Calculations on CaHfAu2Sn4 (P4/mmm) with rev-vdW-DF2 yield a near-Fermi-level density of states (DOS, window half-width ≈ 0.2 eV) of 0.484 states/eV per atom.
With r²SCAN+rVV10, we obtain for SnWS4 (P2/m) a volume of 21.2 Å³ per atom.